DFT results

[ωB97X-D3(BJ)] gaseous Mg(NH2)(NEt2), name: amido(diethylamido)magnesium: minimum center–ligand bond length r(Mg–N) = 1.891 Å, longest Mg(center)–N(ligand) distance = 1.904 Å, N-Mg-N bond angle = 180 °